Computed values

| crystal | space group | case | method | theoretical band gap [eV] |
|---|---|---|---|---|
| Ba2Pd3O8 (barium palladium oxide) | R-3m | - | HSE06 hybrid DFT | 1.90 |
| Sc3O4 | Cmmm | - | r2SCAN meta-GGA | 0.00 |
| Ca2InO(OH)3 | P-3m1 | - | r2SCAN meta-GGA | 1.26 |
| AgHgCd intermetallic | I4mm | - | r2SCAN+rVV10 | 0.00 |
| CaV4O11 | C2/m | - | r2SCAN meta-GGA | 2.57 |
| TaS | Pnma | no spin | vdW-DF3-opt2 | 0.00 |
| TaNbGeSi3 | P4mm | - | r2SCAN meta-GGA | 0.00 |
| BaAu2GeS4 | I222 | - | HSE06 hybrid DFT | 1.72 |